{"formula": "K2PbSnH6", "sg": "P4/mmm", "xc": "PET-MAD-S 1.6 (machine-learned potential)", "volume [Å3/atom]": 17.3}
{"formula": "GeSiO4", "sg": "Pmn21", "case": "+2.4% biaxial strain in the (001) plane, other dimensions held", "xc": "GGA-PBE", "electron effective mass m* [mₑ]": 0.31}
{"formula": "TlNb4O5F", "sg": "P4/mmm", "xc": "GGA-PBEsol", "N(E) within ~0.4 eV of EF [states/eV per atom]": 0.244}
{"formula": "Ru5Pt", "sg": "P-6m2", "xc": "GGA-PBE", "N(E) within ~0.2 eV of EF [states/eV per atom]": 0.911, "Voigt–Reuss–Hill shear modulus [GPa]": 155.9, "modulus of elasticity (Hill average) [GPa]": 399.0, "elastic stiffness c11 [GPa]": 536.9, "elastic stiffness c12 [GPa]": 187.1, "elastic stiffness c13 [GPa]": 177.3}